- In2Ga4P3As3 (P-4m2), neutral P interstitial, 24-atom cell, from the pure elements: HSE06 hybrid DFT (remark: doubtful: it includes the strain energy of another functional's geometry) formation energy E_f 3.19 eV
- ordered Zr0.5Ti0.5SiSe (P4mm), neutral Se_i defect, 48-site supercell, all Δμ = 0 relative to the elemental phases: MACE-MPA-0 (machine-learned potential) (remark: doubtful: it relaxed to a cell whose proportions differ from the given one's by over 8%) formation energy E_f 2.77 eV
- ordered Y3Sc0.5In0.5N4 (P2/m), neutral Sc_i defect, 32-site supercell, all Δμ = 0 relative to the elemental phases: DFT-LDA (remark: doubtful: it includes the strain energy of another functional's geometry) formation energy E_f 2.76 eV
- Ta3WS7Se (Cm), neutral Ta vacancy (site 3 of 3), 36-atom cell, from the pure elements: rVV10 formation energy E_f 5.15 eV
- Ge2STe (Cc), neutral S vacancy, 32-atom cell, from the pure elements: DFT (PBEsol) formation energy E_f 1.85 eV
- Y3GaO (Pm-3m), neutral Vac_Y defect, 40-site supercell, all Δμ = 0 relative to the elemental phases: HSE06 hybrid DFT (remark: doubtful: it includes the strain energy of another functional's geometry) formation energy E_f 0.32 eV
- Pd3InAs (P1), neutral Vac_Pd defect (site 6 of 6), 30-site supercell, all Δμ = 0 relative to the elemental phases: PET-OMat-S (machine-learned potential) formation energy E_f 1.31 eV
- SrMgPt2Zn (I-4m2), neutral Zn-on-Mg antisite, 25-atom cell, from the pure elements: r2SCAN meta-GGA formation energy E_f 0.34 eV
- SnSi8C (P1), neutral Si vacancy (site 8 of 8), 30-atom cell, from the pure elements: PET-MAD-S 1.6 (machine-learned potential) formation energy E_f 3.73 eV
- Cs4Cu2SbBi (Amm2), neutral Vac_Cs defect (16-fold site), 32-site supercell, all Δμ = 0 relative to the elemental phases: SevenNet-0 (machine-learned potential) formation energy E_f 0.62 eV
- WMo2Ru5 (Fmm2), neutral B_i defect, 32-site supercell, all Δμ = 0 relative to the elemental phases: GAM (remark: doubtful: it includes the strain energy of another functional's geometry) formation energy E_f -0.01 eV
- La3AuAl3Si2 (P31m), neutral Al_Si defect, 27-site supercell, all Δμ = 0 relative to the elemental phases: vdW-DF-C09 (remark: doubtful: it includes the strain energy of another functional's geometry) formation energy E_f 0.69 eV